* Pd3 Sn1(100) surface in I4/mmm, no. 139, 4.1 Å thin film: hybrid DFT (HSE06) WF 4.72 eV
* cobalt diselenide, film, in (100) orientation,, approx. thickness 9 Å, Te instead of the outermost Se: hybrid DFT (HSE06) WF 4.91 eV
* O12 Sr1 W4 in Im-3m, no. 229: vdW-DF2 mean density of states in a window of roughly ±0.4 eV centred on E<sub>F</sub> 0.143 states/eV per atom
* Al3 Cu2 Ni1 Zr3 in P-62m, no. 189: DFT (LDA) (remark: doubtful: it includes the strain energy of another functional's geometry) E<sub>form</sub> -0.55 eV/atom
* Cr1 Cs2 F6 Rb1 in Fm-3m, no. 225: DFT-PBEsol effective mass of electrons 2.12 m_0
* In4 Pt1 Sr1(110) surface in Cmcm, no. 63, 13.2 Å thin film: DFT (r2SCAN) calculated E<sub>g</sub> 0.00 eV
* Mo1 S8 Ta2 W1 in P3m1, no. 156, Se atom occupying a S lattice site (site 6 of 8), substituted fraction x = 1/32: v2-sregTM mean density of states in a window of roughly ±0.4 eV centred on E<sub>F</sub> 0.326 states/eV per atom
* Au1 La8 Zn2(100) surface in C2/m, no. 12, 9.0 Å thin film: hybrid DFT (HSE06) WF 2.91 eV
* SrAuBi in P63mc, neutral Au vacancy, 24-atom cell, from the pure elements: hybrid DFT (HSE06) (remark: doubtful: it includes the strain energy of another functional's geometry) formation energy 0.40 eV
* Ba1 Ga2 Ge1 Mn1 in P2/m, no. 10, As atom occupying a Ge lattice site, substituted fraction x = 1/6: PBEsol+DMFT largest local d moment surviving at long times in the paramagnet 0.625 μB, maximum instantaneous local moment of a d shell 2.067 μB
* Ag1 Cd1 Cu1 S4 Si1 in I-4, no. 82, Cl atom occupying a S lattice site, substituted fraction x = 1/16: hybrid DFT (HSE06) calculated maximum gap around the Fermi energy 1.846 eV, calculated highest occupied to lowest unoccupied eigenvalue gap 0.000 eV
* As3 K2 Mo3 in P-6m2, no. 187, Ta atom occupying a Mo lattice site (site 2 of 2), substituted fraction x = 1/12: PET-OMat-S (machine-learned potential) substitution energy 0.09 eV
* Ca2Ag5Zn5 in Pmmm, Sr substituting for Ca (next to 10 Ag and 8 Zn), 1 in 4: r2SCAN+rVV10 mean density of states in a window of roughly ±0.4 eV centred on E<sub>F</sub> 0.408 states/eV per atom
* MgHgS2 in I-42d, neutral S interstitial, 40-atom cell, from the pure elements: DFT (LDA) formation energy 1.03 eV
* Au1 Pd1 in Pmma, no. 51: hybrid DFT (HSE06) mean density of states in a window of roughly ±0.4 eV centred on E<sub>F</sub> 0.445 states/eV per atom
* Ba2 Bi2 Mg1(110) surface in Cmc2<sub>1</sub>, no. 36, 4.8 Å thin film: DFT-PBEsol electron affinity χ 2.32 eV
* Pt4 Se10 Ti1 in P-3m1, no. 164, neutral Pt vacancy (site 1 of 2), periodic cell with 45 atoms: HSE06+D3(BJ) mean density of states in a window of roughly ±0.4 eV centred on E<sub>F</sub> 0.244 states/eV per atom
* Pb5S4Te in Immm, neutral Pb vacancy (site 1 of 3), 30-atom cell: hybrid DFT (HSE06) calculated maximum gap around the Fermi energy 1.188 eV, calculated highest occupied to lowest unoccupied eigenvalue gap 0.000 eV
* Cd8 Se1 Te7 in Fmm2, no. 42: hybrid DFT (HSE06) calculated maximum gap around the Fermi energy 1.457 eV, calculated highest occupied to lowest unoccupied eigenvalue gap 1.457 eV
* Al1 As2 Ga1(100) surface in Imm2, no. 44, 5.6 Å thin film: DFT (r2SCAN) surface energy γ 0.30 J/m²
* chalcopyrite silver aluminum telluride, Ge atom occupying a Te lattice site, substituted fraction x = 1/16: DFT-PBEsol substitution energy 1.96 eV
* Mg2SnZnO4 in Pmm2, Au substituting for Zn, 1 in 4: HSE06+D3(BJ) (remark: doubtful: it includes the strain energy of another functional's geometry) substitution energy 2.13 eV
* γ-MoC in P-6m2: OFR2 cell volume per atom 10.3 Å3/atom
* MoAs2 in C2/m, (110) surface, 12.1 Å film: TASK mean density of states in a window of roughly ±0.2 eV centred on E<sub>F</sub> 0.514 states/eV per atom